Simulation summary

Q: What does HSE06 ΔSCF on r2SCAN+rVV10 geometries give for a surface Ti atom (bonded to 4 O, and to 2 N of the adsorbate; 1.4 Å below the adsorbate-free surface's top heavy atom) beside the adsorbed product of the step OH* + N2H4 → NHNH2* + H2O on OH-terminated anatase TiO<sub>2</sub>(001) (4.7 terminal OH nm⁻²) (coverage 0.78 per nm²) (remark: the real surface's full reconstruction is left out; its calibration, in a metal, may not carry over; the product may have lower forms; less sure for a transition metal in a compound)?
A: The E<sub>B</sub>(Ti 2p3/2) (adsorbate-free surface E<sub>vac</sub> = 0, calibrated to one experimental line) is 462.90 eV.

Q: What does RPBE ΔSCF on r2SCAN+rVV10 geometries give for a surface Ti atom (bonded to 8 Si, and to Cl of the adsorbate; 0.1 Å above the adsorbate-free surface's top heavy atom; one of 2 alike) beside reacted MoOCl4 (split into Cl2Mo (on Si and Ti), O (on Si and Ti) and 2 × Cl (on Ti)) on bare C54-TiSi2(001) (coverage 0.64 per nm²) (remark: its lab check passed, but had no case like this; the thin slab distorts; the surface is metastable, as it has a lower form; its calibration, in a metal, may not carry over; other products may be lower)?
A: The binding energy of the Ti 2p3/2 photoemission line (zero at the Fermi level, calibrated using one measured line) is 454.21 eV.

Q: What does r2SCAN ΔSCF on r2SCAN+rVV10 geometries give for a surface Ti atom (bonded to 5 N, and to Cl of the adsorbate; 0.1 Å below the adsorbate-free surface's top heavy atom; one of 4 alike) beside the adsorbed product of the step Si2Cl6 → SiCl3* + SiCl3* (SiCl3 = trichlorosilyl) on bare TiN(100) (coverage 0.86 per nm²) (remark: its lab check passed, but had no case like this; its calibration, in a metal, may not carry over; the product may have lower forms)?
A: The binding energy of the Ti 2p3/2 photoemission line (zero at the Fermi level, calibrated using one measured line) is 454.94 eV.